Calculated properties

Compound	Space group	System	Method	Result
LiNiSn	R-3m, rhombohedral	wavelength: 633, thickness: 10	DFT-PBEsol	volume-normalized absorption cross-section of a small spherical particle in water, averaged over λ = 700–1350 nm 5.6 μm² per μm³; average interband ε2 from 800 to 2500 nm 28.3
GeB2O5	P3221, trigonal	-	DFT-r2SCAN	optical dielectric constant 2.57; min ω_opt(Γ) 62 cm^-1; highest Γ-point phonon frequency including LO–TO splitting 1482 cm^-1
Hf2N2Se	P63/mmc, hexagonal	-	DFT-HSE06	calculated Eg 1.47 eV
CdSi(BO3)2	R-3, rhombohedral	-	DFT-r2SCAN	calculated density 4.69 g cm⁻³; formation energy with respect to competing phases 53 meV/atom; atomisation energy per atom 5.96 eV/atom